Computed values

formula  symmetry  system  method  remark  result
the gas-phase dissociative ionization e⁻ + TiCl3(NH2) → TiCl3⁺ + NH2 + 2 e⁻  -  -  B2GP-PLYP-D3(BJ)//ωB97X-D3(BJ)  not checked against measurements  minimum energy thermochemically required for the reaction at 0 K 12.27 eV
a-InGaZnO₄ (low density, 5.53 g/cc)  -  O atom (bonded to 3 Ga; 3.75 Å from the defect) at interstitial H (charge -1; as H on metal; nearest metals Zn at 1.7 Å, In at 1.9 Å, Ga at 3.1 Å, Ga at 3.4 Å and Zn at 3.4 Å)  LAK on r²SCAN geometries  such values missed their lab check; a learned potential made the glass; usually not the lowest form at this charge  ¹⁷O NMR quadrupolar coupling parameter C_Q 4.28 MHz
Pt4 cluster adsorbed on monolayer MoS₂  -  most stable configuration found, no reaction with the surface  HSE06+D3(BJ)//r²SCAN+rVV10  the same calculation in r2SCAN+rVV10 missed its lab check  average adatom–adatom binding energy per atom of the cluster, isolated-adatom reference (positive = attractive) 0.74 eV; Eb = (E_slab + n E_atom − E_cluster/slab)/n 3.73 eV; energy required to break up into separate 2- and 2-atom clusters on the surface 2.46 eV
bond scission of adsorbed BHCl that gives BCl* and H* on tungsten (110)  -  -  optB88-vdW//rev-vdW-DF2  the same calculation in rev-vdW-DF2 missed its lab check  energy barrier for the surface reaction from the adsorbed initial state 0.23 eV
fragmentation of surface-bound CHCHCC into surface-bound CHCHC and a carbon adatom on the (001) face of beta-Mo₂N terminated by molybdenum and nitrogen  -  -  RPBE//rev-vdW-DF2  a much lower path may exist  energy barrier for the surface reaction from the adsorbed initial state 1.32 eV
amorphous ternary oxide containing indium and gallium in a mole ratio of 3 to 1  -  O atom (bonded to 3 In; 2.93 Å from the defect) at an O vacancy holding one H (charge +1; as H on metal; the missing O was bonded to 4 In; nearest metals In at 2.1 Å, In at 2.2 Å, In at 2.3 Å, In at 3.0 Å and Ga at 3.3 Å)  HSE06 on r²SCAN geometries  such values missed their lab check; a learned potential made the glass  ¹⁷O NMR quadrupolar coupling parameter C_Q 5.12 MHz
CH3CH2CH2CH3 adsorbed on Al-terminated θ-CuAl2(001)  -  -  r²SCAN+rVV10//rev-vdW-DF2  the same calculation in rev-vdW-DF2 missed its lab check  adsorption energy ΔE_ads (exothermic negative) -0.35 eV; E_f (vs. CH₄(g), H₂(g)) 1.86 eV
amorphous ternary oxide containing indium and gallium in a mole ratio of 1 to 1  -  Ga atom (bonded to 4 O; 2.78 Å from the defect) at interstitial H (charge +1; as a hydroxyl; nearest metals In at 2.6 Å, In at 2.7 Å, Ga at 2.8 Å, In at 2.8 Å and Ga at 2.9 Å)  LAK on r²SCAN geometries  such values missed their lab check; a learned potential made the glass  C_Q(⁷¹Ga) -13.4 MHz
alpha-quartz SiO2  P3221  interstitial N  HSE06  a lower state may be missing; this method missed its lab check on levels  zero-phonon line (ZPL) for hole capture at q = -1 4.76 eV; relaxation energy E_rel (hole capture, initial charge -1) 2.46 eV; average vibrational quantum for hole capture by a center of charge -1 84 meV; classical hole capture barrier (q = -1) 0.54 eV; free-to-bound emission peak (radiative hole capture, initial q = -1) 2.31 eV; photoluminescence linewidth at room temperature for recombination of a valence-band hole with the defect in charge state -1 1.11 eV
reaction W(N(CH3)2)* → W(CH3NCH2)* + H* on Si-terminated tetragonal WSi2(112)  -  -  RPBE//rev-vdW-DF2  the barrier may be too low, as DFT didn't follow the whole path  energy barrier for the surface reaction from the adsorbed initial state 0.97 eV
the gas-phase reaction GaMe2(SH) → GaMe2 + SH  -  -  a collision-limit estimate on CCSD(T)//PBE0-D3(BJ)  not checked against measurements  upper limit of log10 k∞ (k∞ in s⁻¹) at 200 °C -23.9; upper limit of log10 k∞ (k∞ in s⁻¹) at 300 °C -16.7; upper limit of log10 k∞ (k∞ in s⁻¹) at 400 °C -11.7
free-standing rutile (P42/mnm) TiO₂(100) slab with 8 cation layers  -  pristine surface  r²SCAN on r²SCAN+rVV10 geometries  not checked against measurements  surface formation energy (mean of both faces) 0.92 J m-2; magnitude of the vacuum-level step across the film 0.01 eV